DFT results

monoclinic ordered HgAl1.5In0.5Se4 [C2, no. 5] | PW91 | formation enthalpy: -0.73 eV atom⁻¹
orthorhombic As1 Cd1 [Pbca, no. 61] | PBE+D4 (remark: doubtful: it includes the strain energy of another functional's geometry) | formation enthalpy: -0.04 eV atom⁻¹
orthorhombic ordered GaP0.75As0.25 [Amm2, no. 38] | DFT (r2SCAN) (remark: doubtful: it includes the strain energy of another functional's geometry) | formation enthalpy: -0.50 eV atom⁻¹
Y4O4TeSe [Cmmm] | DFT (PBEsol) | formation enthalpy: -3.11 eV atom⁻¹
monoclinic Nb1 S2 Se2 W1 [Cm, no. 8] | DFT-LDA (remark: doubtful: it includes the strain energy of another functional's geometry) | formation enthalpy: -0.91 eV atom⁻¹
YAlInN3 [P3m1] | PET-OMAD-S (machine-learned potential) | formation enthalpy: -0.87 eV atom⁻¹
CsRbW4O12 [F-43m] | DFT (r2SCAN) (remark: doubtful: it includes the strain energy of another functional's geometry) | formation enthalpy: -2.33 eV atom⁻¹
Li3Sc2AlAs3I3 [P31m] | DFT (PBE) | formation enthalpy: -0.94 eV atom⁻¹
D022 titanium trialuminide [I4/mmm, no. 139] | PET-OMat-S (machine-learned potential) | formation enthalpy: -0.39 eV atom⁻¹; vs experimental value: formation enthalpy = -34 kcal/mol
trigonal ordered Mg0.5Zn0.5S0.75Se0.25 [P3m1, no. 156] | WC | formation enthalpy: -1.08 eV atom⁻¹
La2OSe2 [P21/c] | DFT (PBEsol) | formation enthalpy: -2.60 eV atom⁻¹
tetragonal ordered Al0.75In0.25 [I4/mmm, no. 139] | DFT (r2SCAN) (remark: doubtful: it includes the strain energy of another functional's geometry) | formation enthalpy: 0.19 eV atom⁻¹
monoclinic ordered MgSn0.5Si0.5N2 [Pc, no. 7] | DFT-LDA (remark: doubtful: it includes the strain energy of another functional's geometry) | formation enthalpy: -1.08 eV atom⁻¹
orthorhombic Al2 O5 Zr1 [Cmcm, no. 63] | DFT (r2SCAN) | formation enthalpy: -3.43 eV atom⁻¹
orthorhombic Ge3 O8 Ti1 [Immm, no. 71] | DFT (PBE) | formation enthalpy: -1.95 eV atom⁻¹
hexagonal Hf1 Pd6 Th1 [P63/mmc, no. 194] | DFT (r2SCAN) | formation enthalpy: -0.89 eV atom⁻¹